DFT results

(101)-oriented W₄CoSi surface (#97); r2SCAN; surface energy σ: 3.18 J/m²
CdB₂O₄ (cadmium metaborate) (#15); r2SCAN; crystal density: 4.44 g/cm^3; decomposition energy (negative if stable): 36 meV/atom; cohesive energy per atom: 5.77 eV per atom
NaCaF₃ (#194); HSE06; calculated VBM–CBM gap: 7.06 eV
TbPd2Cd4 (I4/mmm); r2SCAN (remark: 4f moments left out); net spin moment: 0.00 μB per atom
Ba₂OI₂ (#72); PBE; calculated VBM–CBM gap: 3.15 eV
Gd₂CSe (#194); PBE; cell volume per atom: 21.1 Å³ per atom
alpha-cadmium orthotellurate; HSE06; calculated VBM–CBM gap: 2.38 eV
orthorhombic lithium manganese(III) oxide; r²SCAN+U+rVV10; crystal density: 4.28 g/cm^3; decomposition energy (negative if stable): 7 meV/atom; vs experiment: density 4.2 g/cm³ (orthorhombic)
ZrTiGe (P4/nmm); r2SCAN; crystal density: 6.42 g/cm^3; cohesive energy per atom: 5.58 eV per atom; total density of states (TDOS) at EF: 0.52 per eV per atom
YAc₃Te₆ (#167); HSE06; calculated direct band gap: 1.65 eV
ThIrPN (P4/nmm), no spin; r2SCAN; cell volume per atom: 17.2 Å³ per atom
Ni₂(OH)₄·H₂O (#1); r²SCAN+rVV10; crystal density: 2.95 g/cm^3; decomposition energy (negative if stable): 47 meV/atom; cohesive energy per atom: 4.00 eV per atom
NiCr3O6 (R3); r²SCAN+U; cell volume per atom: 9.6 Å³ per atom
antifluorite rubidium oxide (#225); r²SCAN+rVV10; crystal density: 4.14 g/cm^3; decomposition energy (negative if stable): -153 meV/atom; cohesive energy per atom: 2.63 eV per atom; vs experiment: density 4 g/cm³ (cubic, 298 K), cohesive energy 179.8 kcal/mol (experimental atomization energy per formula unit)
Sr₂ZnPN (#194); r2SCAN; cell volume per atom: 21.2 Å³ per atom
Ni₂FeAl (#139); r2SCAN; cell volume per atom: 11.6 Å³ per atom